Within HSE06, a cobalt substitutional on magnesium (CoMg) in MgO (charge 0, spin 3/2, about D2h symmetry, nucleus: O with 5 Mg at 2.08 to 2.10 Å and 1 Co at 2.13 Å, 2.13 Å from the atom with the most spin, mean of 4 alike) is found to have a PAW-sphere p spin population of the atom of 0.034 electrons.
Within HSE06, a defect pair of a nitrogen substitutional on oxygen and a germanium substitutional on gallium (NO–GeGa) in beta-Ga2O3 (charge +1, spin 1/2, on the Ga site with 4 O at a mean 1.84 Å and the O site with 3 Ga at a mean 1.87 Å, about C1 symmetry, nucleus: O with 3 Ga at 1.85 to 1.95 Å, 2.66 Å from the atom with the most spin) is found to have a PAW-sphere p spin population of the atom of 0.055 electrons.
Iridium in an interstitial position (Ir_i) in GaN (charge 0, spin 1/2, about Cs symmetry, nucleus: N with 4 Ga at 1.91 to 2.06 Å and 1 Ir at 2.44 Å, 2.44 Å from the atom with the most spin) was studied in HSE06, where its PAW-sphere p spin population of the atom equals 0.031 electrons.
A rhodium substitutional on aluminum (RhAl) in sapphire (Al2O3) (charge -1, spin 1/2, about C1 symmetry, nucleus: O with 3 Al at 1.81 to 1.94 Å and 1 Rh at 2.03 Å, 2.03 Å from the atom with the most spin, mean of 2 alike) was studied in HSE06, where its PAW-sphere p spin population of the atom equals 0.004 electrons.
Within HSE06, a defect pair of the oxygen self-interstitial and hydrogen in an interstitial position (O_i–H_i) in cubic Y2O3 (Ia-3, No. 206) (charge 0, spin 1/2, about C1 symmetry, nucleus: O with 4 Y at 2.25 to 2.30 Å, 2.77 Å from the atom with the most spin) (remark: this charge is never the stable one) is found to have a PAW-sphere p spin population of the atom of 0.028 electrons.
Within HSE06, a defect pair of a scandium substitutional on hafnium and a magnesium substitutional on hafnium (ScHf–MgHf) in monoclinic HfO2 (P21/c, No. 14) (charge 0, spin 1/2, about C1 symmetry, nucleus: O with 3 Hf at 2.05 to 2.12 Å, 3.26 Å from the atom with the most spin) is found to have a PAW-sphere p spin population of the atom of 0.046 electrons.
Within HSE06, a defect pair of a missing boron atom and a silicon substitutional on boron (VB–SiB) in cubic BN (charge -1, spin 1/2, about Cs symmetry, nucleus: N with 4 B at 1.56 to 1.59 Å, 2.43 Å from the atom with the most spin) is found to have a PAW-sphere p spin population of the atom of 0.032 electrons.
Within HSE06, a defect pair of a sodium substitutional on strontium and a sodium substitutional on strontium (NaSr–NaSr) in antiferrodistortive SrTiO3 (charge -1, spin 1/2, about C1 symmetry, nucleus: O with 2 Ti at 2.07 Å and 2 Sr at 2.75 to 2.79 Å, with the most spin) (remark: this charge is never the stable one; some of the distortion may be the host's own) is found to have a PAW-sphere p spin population of the atom of 0.612 electrons.